Calculated properties

Q: What does optB86b-vdW on r2SCAN geometries give for dissolved Nb in titanium trialuminide [#139] (chemical-potential range limited by precipitation of the pure elements or by vacancies forming spontaneously, without other compounds as competing phases) (remark: the same calculation in r2SCAN missed its lab check; this route is in doubt)?
A: The equilibrium Ea for Al-vacancy-assisted diffusion from the ground-state site, Ti-rich is 3.00 eV and the activation energy for Al-vacancy-mediated diffusion at equilibrium under Al-rich conditions, referenced to the most stable site is 5.68 eV.

Task: estimate the RPBE on r2SCAN geometries result for dissolved V in RhAl [Pm-3m] (rich limits set by the pure elements or spontaneous vacancies, ignoring other compounds) (remark: the same calculation in r2SCAN missed its lab check).
Answer: equilibrium Ea for Al-vacancy-assisted diffusion from the ground-state site, Rh-rich 2.54 eV and activation energy for Al-vacancy-mediated diffusion at equilibrium under Al-rich conditions, referenced to the most stable site 5.45 eV

Q: What does RPBE on r2SCAN geometries give for dissolved Ru in ScAl [Pm-3m] (rich limits set by the pure elements or spontaneous vacancies, ignoring other compounds) (remark: the same calculation in r2SCAN missed its lab check; this route is in doubt)?
A: The equilibrium Ea for Al-vacancy-assisted diffusion from the ground-state site, Sc-rich is 2.80 eV and the activation energy for Al-vacancy-mediated diffusion at equilibrium under Al-rich conditions, referenced to the most stable site is 3.66 eV.

Q: What does DFT (r2SCAN) give for dissolved Cd in scandium trialuminide [#221] (chemical-potential range limited by precipitation of the pure elements or by vacancies forming spontaneously, without other compounds as competing phases) (remark: this method missed its lab check)?
A: The activation energy for Al-vacancy-mediated diffusion at equilibrium under Al-rich conditions, referenced to the most stable site is 2.56 eV and the equilibrium Ea for Al-vacancy-assisted diffusion from the ground-state site, Sc-rich is 1.91 eV.